DFT results

Calculations on Si₂H₆* → 2 SiH₃* over Si-terminated tetragonal WSi₂(112) bearing 18.5 W atoms/nm² (A = 1.24 nm²) with r2SCAN+rVV10//rev-vdW-DF2 (remark: the same calculation in rev-vdW-DF2 missed its lab check on clean surfaces' barriers; an adsorbed state may be short-lived; the layer is metastable; only an estimate, as no saddle converged; a reactant or product has no intact minimum) yield a reverse activation barrier from the separately adsorbed products of 1.95 eV.